{"compound": "La2NiSnO6", "space_group": "P4/mmm", "method": "DFT-r2SCAN", "unit-cell edge length a [Å]": 3.975, "cell length c [Å]": 8.075, "mass per unit volume [g/cm³]": 7.173, "mean nearest-neighbour (NN) spacing [Å]": 2.125, "minimum first-shell coordination distance d_min of La [Å]": 2.645, "longest La bond length in the first coordination shell [Å]": 3.034}
{"compound": "C8H4As2", "space_group": "P21/c", "system": "at a pressure of 4 GPa", "method": "HSE06+D3", "unit-cell edge length a [Å]": 3.804, "cell length b [Å]": 7.994, "cell length c [Å]": 11.18, "mass per unit volume [g/cm³]": 2.512, "mean nearest-neighbour (NN) spacing [Å]": 1.253, "minimum first-shell coordination distance d_min of H [Å]": 1.080}
{"compound": "Pt3Se4Te2", "space_group": "Cm", "method": "r2SCAN+D3(BJ)", "unit-cell edge length a [Å]": 12.25, "cell length b [Å]": 3.851, "cell length c [Å]": 8.399, "mass per unit volume [g/cm³]": 9.727, "mean nearest-neighbour (NN) spacing [Å]": 2.561, "lattice parameter β (conventional cell) [deg]": 94.68}
{"compound": "CrCo2Ge", "space_group": "Fm-3m", "method": "DFT-PBEsol", "unit-cell edge length a [Å]": 5.658, "mass per unit volume [g/cm³]": 8.892, "mean nearest-neighbour (NN) spacing [Å]": 2.450, "minimum first-shell coordination distance d_min of Co [Å]": 2.450, "longest Co bond length in the first coordination shell [Å]": 2.450}